Simulation summary

Si(110) terminated with one F per outermost Si atom, etch step (*Si)(*SiF)SiF2 + Br(g) → (*Si)SiBrF2 + *SiF• (Br• breaking the Si-Si chain bond; once the site has reacted with 1 F2), cell area 1.25 nm²
functional: r²SCAN+rVV10
product-state length of the new Si-Br bond: 2.20 angstrom